Simulation summary

## In2AlP2As [I-4m2]
PBEsol results
bulk modulus B_0: 69 GPa

## Al3BN2P2 [P-4m2]
LDA results
calculated lowest direct bandgap: 0.345 eV

## calcium lead phosphide CaPb₂P₂ [P-3m1]
PBEsol results
bulk modulus B_0: 34 GPa

## cubic BP, +1.5% equibiaxial strain in (110)
r2SCAN results
harmonic average of the effective mass of holes over crystal directions: 0.271 m_e
energy difference ΔE with respect to the unstrained lattice: 7.000 meV atom⁻¹
avg. in-plane stress (+ = tension): 6.422 GPa